Sc2ZnAl intermetallic (Fm-3m), (110) face, 7.1 Å thick layer / DFT-PBEsol / calculated band gap E_g: 0.00 eV